First-principles data

Boltzmann equation in r2SCAN, with Sr's mass set to 300 gives monoclinic strontium molybdenum oxide SrMo5O8 (No. 14) (temperature: 300, mass of: Sr, mass: 300.0) a lattice thermal conductivity in its best direction at 300 K by the Boltzmann equation in r2SCAN, with one element's mass changed of 7.16 W/(m K), a lattice thermal conductivity in its worst direction at 300 K by the Boltzmann equation in r2SCAN, with one element's mass changed of 3.98 W/(m K), a ratio of the best direction's lattice thermal conductivity to the worst's at 300 K by the Boltzmann equation in r2SCAN, with one element's mass changed of 1.80, a mean lattice thermal conductivity with one isotope of each element at 300 K by the Boltzmann equation in r2SCAN, with one element's mass changed of 5.48 W/(m K), a mean width of the phonons, as a share of their frequency, at 300 K by the Boltzmann equation in r2SCAN, with one element's mass changed of 0.76 % and a share of the lattice thermal conductivity that is tunnelling between modes at 300 K by the Boltzmann equation in r2SCAN, with one element's mass changed of 5.85 %.